{"compound": "rhombohedral B₆Se", "space_group": "R3̄m, no. 166", "method": "r²SCAN", "mean atomic volume [A^3/atom]": 9.5}
{"compound": "Zr3Ti2Mn3", "space_group": "P63/mmc", "method": "r²SCAN", "mean atomic volume [A^3/atom]": 18.1}
{"compound": "hexagonal VMo₃Se₈", "space_group": "P6̄m2, no. 187", "method": "r²SCAN+rVV10", "mean atomic volume [A^3/atom]": 20.7}
{"compound": "monoclinic Ca₃NbO₅", "space_group": "C2/m, no. 12", "method": "HSE", "mean atomic volume [A^3/atom]": 14.2}